DFT results

the gas-phase protolysis WO(CH3O)Cl3 + CH3OH → WO(CH3O)2Cl2 + HCl
functional: ωB97X-D3(BJ)
length of the newly formed W–O bond in the first product: 1.85 Å
Mayer bond index for the W-O bond formed in the first product: 1.18
q$_{Hirshfeld}$(W) in product 1: 0.77 e
length of the newly formed H–Cl bond in the second product: 1.28 Å
Mayer bond order of the second product's new hydrogen–chlorine bond: 0.99